{"formula": "MgAg2TiSe4", "sg": "I-4", "xc": "DFT-r2SCAN", "a-axis length [Å]": 6.014, "cell length c [Å]": 11.53}
{"formula": "MgLaNi2P2", "sg": "P-3m1", "case": "Li substituting for Mg, 1 in 4", "xc": "DFT-r2SCAN", "a-axis length [Å]": 3.977, "cell length c [Å]": 6.904, "doped-site bond distance d_avg, averaged over the 12 nearest neighbours [Å]": 2.613, "relative change in volume per atom [%]": -1.517}
{"formula": "AlB2-type ytterbium diboride", "case": "point defect C_B, 1 out of 36", "xc": "DFT-r2SCAN", "a-axis length [Å]": 3.216, "cell length c [Å]": 3.838, "doped-site bond distance d_avg, averaged over the 3 nearest neighbours [Å]": 1.790, "relative change in volume per atom [%]": -0.717}
{"formula": "Sc3SnO", "sg": "P4/mbm", "xc": "DFT-r2SCAN", "a-axis length [Å]": 6.146, "cell length c [Å]": 4.673, "density ρ [g/cm³]": 5.072, "average nearest-neighbor distance ⟨dNN⟩ [Å]": 2.380, "minimum interatomic distance [Å]": 2.209}
{"formula": "TiRh5As", "sg": "P4/mmm", "case": "point defect Ir_Rh (11-fold site), 1 out of 20", "xc": "DFT-r2SCAN", "a-axis length [Å]": 3.903, "cell length c [Å]": 6.734, "doped-site bond distance d_avg, averaged over the 11 nearest neighbours [Å]": 2.703, "relative change in volume per atom [%]": 0.154}
{"formula": "AuInSb", "sg": "F-43m", "xc": "DFT-r2SCAN", "a-axis length [Å]": 6.719, "density ρ [g/cm³]": 9.495, "average nearest-neighbor distance ⟨dNN⟩ [Å]": 2.909, "minimum interatomic distance [Å]": 2.909}
{"formula": "FePd2Ni5", "sg": "Pbam", "xc": "DFT-PBEsol", "a-axis length [Å]": 5.083, "length of lattice vector b [Å]": 10.18, "cell length c [Å]": 3.605}
{"formula": "LiAuP2", "sg": "Cc", "xc": "DFT-r2SCAN", "a-axis length [Å]": 6.394, "length of lattice vector b [Å]": 9.738, "cell length c [Å]": 5.435}